We ran B2GP-PLYP-D3(BJ)//ωB97X-D3(BJ) on the gas-phase dissociative ionization e⁻ + AlMe(NEt2) → AlMe + NEt2⁺ (rearranged) + 2 e⁻ (remark: not checked against measurements) and found that its 0 K thermochemical limit for the reaction is 7.46 eV.